1. tetragonal lanthanum oxyiodide (space group P4/nmm, No. 129), two-dimensional structure, thickness 1 layer: PBE+D3(BJ) ionization energy 6.5 eV
2. Sr2ZrTiO6 (space group I4/m), (100) surface, 5.6 Å film: r²SCAN ionization energy 5.6 eV
3. tetragonal strontium hafnate (space group I4/mcm, No. 140), (100) surface, 11.6 Å thin film: GGA-PBE ionization energy 6.0 eV
4. monoclinic HfZrS$_4$ (space group P2$_1$/m, No. 11), (010) surface, 3.8 Å thin film: GGA-PBE ionization energy 6.4 eV